First-principles data

Formula; Space group; Case; Method; Result
Co2NiAl5 intermetallic; No. 166; Cu_Co defect, 12.5% Cu; vdW-DF-cx; "electronic DOS in a window of about ±0.4 eV centered on the Fermi energy 0.834 states/eV per atom; spin polarization near E_F -47.13 %; total spin magnetic moment of the cell 11.38 μB; highest spin moment of any atom 1.307 μB"
Pd4Ag3Ga; I4/mmm; -; DFT-PBEsol; "C33 179.1 GPa; C44 83.31 GPa; ν_VRH 0.374; polycrystalline P-wave velocity 4.418 km s⁻¹; polycrystalline shear wave velocity 1.985 km s⁻¹; elastic Debye temperature θ_D 269.0 K"
PdNiSn; P21/m; (100) surface, 7.7 Å film; DFT (r2SCAN); electronic DOS in a window of about ±0.2 eV centered on the Fermi energy 0.609 states/eV per atom
Ga2NP; P-4m2; neutral Ga vacancy (next to 4 P), 32-atom cell, from the pure elements; PET-OMat-S (machine-learned potential); formation energy E_f 3.02 eV